trigonal CrMoN$_2$ (chromium molybdenum nitride) (P3m1)
functional: vdW-DF
remark: doubtful
DOS within ~0.4 eV of E$_F$: 0.629 states/eV per atom

hexagonal Sr-Ag-Au-Bi compound Sr$_2$AgAuBi$_2$ (P$\bar{6}$m2), (11$\bar{2}$0) surface plane, 4.9 Å film
functional: PBE+D4
ionisation energy: 3.82 eV

monoclinic ordered Sn$_{0.25}$Ge$_{0.75}$Te (Cm), neutral point defect V$_{Sn}$, 32-atom cell, from the pure elements
functional: DFT-LDA
remark: doubtful: it includes the strain energy of another functional's geometry
formation enthalpy: 0.93 eV

trigonal Si$_3$CGe$_2$ (P3m1), point defect Sb$_{Ge}$ (site 1 of 2), 1 in 8
functional: DFT (PBEsol)
substitution energy: 1.09 eV

hexagonal Sr-In compound SrIn$_2$ (P6$_3$/mmc), (10$\bar{1}$1) surface plane, 7.6 Å film
functional: DFT (PBEsol)
mean nearest-neighbor separation: 3.093 Å
separation of the film's two opposite outermost atomic planes: 6.113 Å
shortest interatomic contact: 2.927 Å

tetragonal RbKNb$_2$O$_6$ (rubidium potassium niobium oxide) (P4/mmm)
functional: PBE0
computed E$_g$: 3.44 eV

rhombohedral HfNbC$_2$ (hafnium niobium carbide) (R$\bar{3}$m)
functional: DFT-LDA
DOS within ~0.4 eV of E$_F$: 0.307 states/eV per atom

MnP-type nickel monosilicide, (001) surface plane, 5.6 Å film
functional: DFT (PBE)
surface energy σ: 1.87 J m-2

trigonal InGa$_3$TeSe$_3$ (P3m1)
functional: PBE+D3(BJ)-ATM
E$_{form}$: -0.43 eV per atom

HfSnSe4 (P2/m), sheet, 1 layer
functional: RPBE
electron work function: 5.68 eV

HfTi2VO8 (P2)
functional: DFT-LDA
computed E$_g$: 0.00 eV

rhombohedral LiScTe$_2$ (lithium scandium telluride) (R3m), (11$\bar{2}$0) surface plane, 4.6 Å film
functional: DFT (PBE)
ionisation energy: 5.59 eV

cubic potassium (K) (Im$\bar{3}$m), (110) surface plane, 7.5 Å film
functional: DFT (PBE)
DOS within ~0.2 eV of E$_F$: 0.892 states/eV per atom

pyrite-type cobalt ditelluride
functional: DFT-LDA
DOS within ~0.4 eV of E$_F$: 0.722 states/eV per atom

tungsten diselenide (WSe$_2$), nanosheet
functional: DFT (PBE)
ionisation energy: 5.09 eV

costibite (cobalt antimony sulfide), point defect Fe$_{Co}$, 1 in 8
functional: DFT (PBE)
remark: doubtful: it includes the strain energy of another functional's geometry
substitution energy: 0.28 eV

rhombohedral ZrSnGeSi$_3$N$_8$ (R3m)
functional: DFT (PBEsol)
bulk modulus B$_0$: 221 GPa

fcc nickel
functional: r2SCAN meta-GGA
bulk modulus B$_0$: 219 GPa
experiment: bulk modulus = 190 GPa (adiabatic)

monoclinic ordered W$_{0.5}$Mo$_{0.5}$O$_3$ (Pm), nanosheet, 2 layers
functional: rVV10
remark: doubtful
ionisation energy: 8.85 eV

orthorhombic Ti-Co-Ni-Al compound TiCoNi$_2$Al$_2$ (Amm2)
functional: PET-OMat-S (machine-learned potential)
cell volume per atom: 12.6 Å3/atom

L10 NiCu, neutral point defect Ni$_{Cu}$, 32-atom cell
functional: r2SCAN meta-GGA
cell spin magnetic moment: 7.499 Bohr magnetons
largest on-site spin moment: 0.759 Bohr magnetons

monoclinic ordered Rb$_{0.5}$Li$_{0.5}$F (C2/c)
functional: DFT (PBEsol)
shortest interatomic contact: 1.807 Å

Au2O3 (Fdd2), (010) surface, 12.8 Å film
functional: BLYP
electron affinity: 6.08 eV

CdSe, (10-10) film, about 11 Å thick
functional: DFT-LDA
a-axis length: 4.241 Å
lattice parameter b: 6.931 Å
mean nearest-neighbor separation: 2.552 Å
vertical height h between the lowest and highest atoms: 9.067 Å